Ta2Si [I4/mcm], Be substituting for Si, 12.5% Be
functional: HSE
density of states within about 0.4 eV of the Fermi energy: 0.417 states/eV per atom

molybdenum chromium carbide (MoCrC2) [P-3m1, No. 164], vanadium incorporated on the Cr sublattice (site 1 of 2), 1 out of 8
functional: HSE
density of states within about 0.4 eV of the Fermi energy: 0.351 states/eV per atom

TiCu2Al4 intermetallic [R3m, No. 160], Zr incorporated on the Ti sublattice (ZrTi), 1 out of 4
functional: GGA-PBEsol
density of states within about 0.4 eV of the Fermi energy: 0.503 states/eV per atom

AuCu2InSn4 intermetallic [P-3m1, No. 164], Ni incorporated on the Cu sublattice (NiCu), 1 out of 8
functional: SCAN
density of states within about 0.4 eV of the Fermi energy: 0.409 states/eV per atom

Zr2PtPd intermetallic [Pmn21, No. 31]
functional: GGA-PBEsol
density of states within about 0.4 eV of the Fermi energy: 0.792 states/eV per atom
Hill shear modulus: 44.01 GPa
VRH Young's modulus: 121.2 GPa
isotropic Poisson ratio (VRH): 0.377
polycrystalline longitudinal sound velocity: 4.543 km/s
transverse sound velocity v_t of the polycrystalline aggregate: 2.017 km/s

PdNiGa intermetallic [P4/nmm, No. 129], Fe incorporated on the Pd sublattice (FePd), 1 out of 8
functional: GGA-PBEsol
density of states within about 0.4 eV of the Fermi energy: 0.668 states/eV per atom
spin polarisation of the electronic states near the Fermi level: -18.74 %
total spin magnetic moment of the cell: 3.562 Bohr magnetons
largest on-site spin moment: 2.697 Bohr magnetons

TiPt2Ga intermetallic [Pmmn, No. 59], Ge incorporated on the Ga sublattice (GeGa), 1 out of 8
functional: HSE
density of states within about 0.4 eV of the Fermi energy: 0.397 states/eV per atom

TiCuAl2 [P1], neutral Al vacancy (next to 9 Al and 3 Cu), 36-atom cell
functional: GGA-PBEsol
density of states within about 0.4 eV of the Fermi energy: 0.695 states/eV per atom